{"formula": "FeIrNiAl", "sg": "Pmmm", "xc": "PET-OMat-S (machine-learned potential)", "formation energy [eV/atom]": -0.38}
{"formula": "CsK2MnSe4", "sg": "I-42m", "case": "spins parallel", "xc": "AM05", "largest atomic spin magnetic moment [μ_B]": 1.843}
{"formula": "boron monosulfide (BS)", "sg": "#164", "xc": "rev-vdW-DF2", "onset energy of strong light absorption (abs. coeff. 10/μm) [eV]": 3.728, "optical reflectance for 589 nm light [%]": 21.92, "n at 589 nm": 2.761, "extinction coefficient k at 589 nm": 0.000, "n at 193 nm": 3.357, "extinction coefficient k at 193 nm": 2.479}
{"formula": "MnIr4Al5", "sg": "P4/mmm", "case": "on the lattice of MnCo4Al5", "xc": "r²SCAN", "calculated E_gap [eV]": 0.00}
{"formula": "strontium cobalt tungstate (Sr2CoWO6)", "sg": "#225", "case": "+1.6% biaxial strain in the (001) plane", "xc": "WC", "magnetic moment per atom [μ_B/atom]": 0.30}
{"formula": "Pb3STe2", "sg": "#71", "case": "+3% biaxial strain in the (010) plane", "xc": "PET-OMat-S (machine-learned potential)", "E(ε) − E(0) [meV/atom]": 18.34, "mean in-plane stress σ∥ (positive = tensile) [GPa]": 2.765}
{"formula": "ordered PbSe0.5Te0.5", "sg": "#166", "xc": "PBEsol", "E − E(Imma ordering) [meV/atom]": -14.01}
{"formula": "CsGaSe3", "sg": "#9", "case": "+3% shear strain between [100] and [010]", "xc": "PBEsol", "orientationally averaged effective hole mass (harmonic average) [m_e]": 1.286, "E(ε) − E(0) [meV/atom]": 0.746, "shear component of the stress tensor [GPa]": 0.246}